Simulation summary

compound, symmetry, method, result
Al8Cu3Co4Ir, Pmm2, HSE03, density of electronic states g(E) within roughly 0.4 eV on either side of the Fermi level 0.224 states/eV per atom; spin polarisation near the Fermi level 0.62 %; highest spin moment of any atom 1.284 μB
AlCo2Ge, P4/mmm, GGA-PBEsol, density of electronic states g(E) within roughly 0.4 eV on either side of the Fermi level 0.568 states/eV per atom